Within rVV10, MgCdPb2O4 (I4mm) (+1.6% equibiaxial strain in (001), other strain components zero) is found to have an E_strain of 4.402 meV/atom and an average in-plane stress (σxx + σyy)/2 (tensile > 0) of 2.331 GPa.
Zr4Nb2N3 (C2/m) was studied in MACE-MPA-0 (machine-learned potential) (remark: without LO-TO splitting), where its top zone-centre optical mode equals 495 1/cm.
Within PBEsol, alpha-quartz-type GaAsO4 (-2.4% uniaxial strain parallel to [11-20]) is found to have a lattice parameter a of 5.012 angstrom, a unit cell dimension c of 11.53 angstrom, a density of 4.217 g cm⁻³, an average distance from each atom to its closest neighbor of 1.728 angstrom, a shortest Ga–X distance (X in the first shell) of 1.833 angstrom and a longest Ga bond length in the first coordination shell of 1.845 angstrom. In the lab, unstrained GaAsO4 (hexagonal, P3121) shows a density of 4.2 g/cm³ (calculated from X-ray cell). In the lab, unstrained GaAsO4 (α-quartz structure, P3121) shows a = 4.986, c = 11.375 Å (173 K, diffraction).
LaIrGe3 (I4mm) (at a pressure of 2 GPa) was studied in r2SCAN, where its lowest zone-center optical phonon frequency (negative if imaginary) equals 95.89 1/cm.
EuZn2Ge2 (P4/nmm) was studied in PET-OMat-S (machine-learned potential), where its mean atomic volume equals 20.1 Å³ per atom.
Pb2Ti2P3Cl3 (P-6m2) was studied in PBE, where its mean atomic volume equals 21.3 Å³ per atom.
Within LDA, MgSnPbBr6 (P312) (at a pressure of 2 GPa) is found to have a mean atomic volume of 28.9 Å³ per atom.
Within PBEsol, CuAu-ordered AlInAs2 (P-4m2) (+1.6% uniaxial strain along [110]) is found to have an orientationally averaged effective hole mass (harmonic average) of 0.103 m₀, an E_strain of 1.196 meV/atom and a tension-positive uniaxial stress of 0.977 GPa.
ScAlN2 (P3m1) (at 5 GPa) was studied in PBE (remark: doubtful), where its average electron effective mass equals 0.81 m₀.
Within PBE, Ba3TaTi2O9 (P4/mmm) (at 6 GPa) is found to have a mean atomic volume of 13.0 Å³ per atom.
TiWVN3 (Imm2) was studied in PET-OMat-S (machine-learned potential), where its E_form equals -0.93 eV/atom.
Co7PtPd6 (P4/mmm) was studied in WC, where its density of states N(E) averaged over approximately EF ± 0.4 eV equals 1.210 states/eV per atom, its spin polarization P close to the Fermi level equals -70.89 % and its maximum local spin moment equals 1.914 Bohr magnetons.
Hf5NbN6 (P-3m1) (biaxially strained by -1% in the (0001) plane) was studied in PET-OMAD-S (machine-learned potential), where its E_strain equals 2.928 meV/atom and its average in-plane stress (σxx + σyy)/2 (tensile > 0) equals -4.128 GPa.
Within r2SCAN, Ga2SeS (P-6m2) (remark: doubtful: it includes the strain energy of another functional's geometry) is found to have an E_form of -0.73 eV/atom.
Within PBEsol, Ag9In2Sn (P2/m) is found to have a mean atomic volume of 17.9 Å³ per atom.
Within PBEsol, LaNiCoGe2 (I-4m2) is found to have an E_form of -0.67 eV/atom.